Simulation summary

LaCo2AsN (space group Cmcm), (100) surface, 3.7 Å film; WC; magnetic moment per atom 0.29 Bohr magnetons per atom
Fe7Mn(100) slab (space group #139), film thickness 3.9 Å; HISS; magnetic moment per atom 3.13 Bohr magnetons per atom
ordered PuSb0.25P0.75 (space group #221); PBEsol; magnetic moment per atom 2.49 Bohr magnetons per atom
GaMn2Ge (space group #107); HSE03; magnetic moment per atom 1.84 Bohr magnetons per atom
Pt3CoFe2, (010)-oriented film, ~11 Å slab cut parallel to {110} of the tetragonal parent structure, with Ru occupying the outermost Fe sites; HSE06; magnetic moment per atom 1.55 Bohr magnetons per atom
ordered PuSb0.5P0.5 (space group #123); HSE12s; magnetic moment per atom 2.49 Bohr magnetons per atom
NbVO4(110) slab (space group #15), film thickness 8.8 Å; r2SCAN; magnetic moment per atom 0.33 Bohr magnetons per atom
CuPd3Fe(100) slab (space group #63), film thickness 7.8 Å; LDA; magnetic moment per atom 0.82 Bohr magnetons per atom